Calculated properties

With Meep, on r2SCAN, we obtain for Au4Ga4K (space group P42/nmc) a wire-grid extinction ratio at 248 nm of 14.7 dB and a wire-grid transmittance at 248 nm of 39 %.
With Meep, on r2SCAN, we obtain for Al3Sc5 (space group C2/m) a wire-grid extinction ratio at 248 nm of 26.3 dB and a wire-grid transmittance at 248 nm of 45 %.
With Meep, on r2SCAN, we obtain for AuCa6Ga (space group P21/m) (gap: HSE06, wavelength: 248, period: 100, width: 30, height: 150) a wire-grid extinction ratio at 248 nm of 13.8 dB and a wire-grid transmittance at 248 nm of 44 %.
With Meep, on r2SCAN, we obtain for Ca2Pd2Bi (space group Immm) a wire-grid extinction ratio at 248 nm of 21.4 dB and a wire-grid transmittance at 248 nm of 44 %.
Calculations on AsFeTi (space group P-62m) (gap: HSE06, wavelength: 248, period: 100, width: 30, height: 150) with an index that was given by hand (remark: with an index that was given by hand) yield a wire-grid extinction ratio at 248 nm of 28.6 dB, a wire-grid transmittance at 248 nm of 47 %, a film's refractive index n at 248 nm of 1.92 and a film's extinction coefficient k at 248 nm of 2.49.
Calculations on Ti6TaRh5 (space group Immm) with Meep, on r2SCAN yield a wire-grid extinction ratio at 248 nm of 29.7 dB and a wire-grid transmittance at 248 nm of 55 %.
Calculations on AuSiY (space group P-62m) with Meep, on r2SCAN yield a wire-grid extinction ratio at 248 nm of 24.2 dB and a wire-grid transmittance at 248 nm of 45 %.
With Meep, on r2SCAN+rVV10 with the gap of HSE06, we obtain for β-GeTe a wire-grid extinction ratio at 248 nm of 14.0 dB and a wire-grid transmittance at 248 nm of 49 %.
Calculations on IrNiO4 (space group Cmmm) with Meep, on r2SCAN yield a wire-grid extinction ratio at 248 nm of 16.3 dB and a wire-grid transmittance at 248 nm of 54 %.
With Meep, on r2SCAN, we obtain for AlV2 (space group I4/mmm) a wire-grid extinction ratio at 248 nm of 24.9 dB and a wire-grid transmittance at 248 nm of 49 %.
With Meep, on r2SCAN, we obtain for As3S4Y8 (space group C2/m) a wire-grid extinction ratio at 248 nm of 25.8 dB and a wire-grid transmittance at 248 nm of 47 %.
Calculations on Sc3IrAg2 (space group Cmmm) with Meep, on r2SCAN yield a wire-grid extinction ratio at 248 nm of 28.1 dB and a wire-grid transmittance at 248 nm of 45 %.
Calculations on La4N5Zr (space group I4) (gap: HSE06, wavelength: 248, period: 100, width: 30, height: 150) with an index that was given by hand (remark: with an index that was given by hand) yield a wire-grid extinction ratio at 248 nm of 27.4 dB, a wire-grid transmittance at 248 nm of 44 %, a film's refractive index n at 248 nm of 2.08 and a film's extinction coefficient k at 248 nm of 1.68.
Calculations on Bi2Pt3Sn (space group Cmcm) (gap: HSE06, wavelength: 248, period: 100, width: 30, height: 150) with an index that was given by hand (remark: with an index that was given by hand) yield a wire-grid extinction ratio at 248 nm of 22.2 dB, a wire-grid transmittance at 248 nm of 45 %, a film's refractive index n at 248 nm of 1.55 and a film's extinction coefficient k at 248 nm of 2.10.
Calculations on Ca2Ga3Pd (space group Cm) with Meep, on r2SCAN yield a wire-grid extinction ratio at 248 nm of 19.1 dB and a wire-grid transmittance at 248 nm of 43 %.
With Meep, on r2SCAN with the gap of VASP's G0W0@r2SCAN, we obtain for FeLa2O6Zn (space group R-3) (gap: G0W0, wavelength: 248, period: 100, width: 30, height: 150) a wire-grid extinction ratio at 248 nm of 16.8 dB and a wire-grid transmittance at 248 nm of 50 %.